First-principles data

The (110) surface of Ti2WCu in P4/mmm (8.9 Å film) was studied in WC, where its calculated E<sub>gap</sub> equals 0.00 eV.
Within DFT (r2SCAN), the (11-20) face of LaHfGe<sub>3</sub> in P6<sub>3</sub>/mmc, No. 194 (12.8 Å film) is found to have a calculated E<sub>gap</sub> of 0.00 eV.